MnFeCo2 in P4/mmm
functional: DFT (r2SCAN)
min(E_non-FM) − EFM: 191.4 meV per magnetic atom

alpha-CuV2O6 in P-1
functional: r²SCAN+rVV10
min(E_non-FM) − EFM: -10.4 meV per magnetic atom